At the PBEsol level, an orthorhombic perovskite lanthanum scandate(100) slab (8.7 Å film) shows a mean NN distance of 2.109 angstrom, a separation of the film's two opposite outermost atomic planes of 7.489 angstrom and a minimum interatomic distance of 1.990 angstrom. At the PBE level, the (010) surface of InGa2Al2As5 (Cm) (4.1 Å film) shows a mean NN distance of 2.451 angstrom, a separation of the film's two opposite outermost atomic planes of 2.725 angstrom and a minimum interatomic distance of 2.421 angstrom. At the PBE+D3(BJ) level, a 2D slab of HfSeTe (P3m1) (3 layers) shows a mean NN distance of 2.734 angstrom, a thickness d from the bottommost to the topmost atom of 16.16 angstrom and an average layer-to-layer distance of 6.388 angstrom. According to PBE, a (110) thin film of TaB (tantalum monoboride) (about 11 Å thick, with Nb for the outermost Ta) has a mean NN distance of 2.258 angstrom, a thickness d from the bottommost to the topmost atom of 9.796 angstrom and a nearest-neighbor distance between a substituted site and the rest of the film of 2.181 angstrom.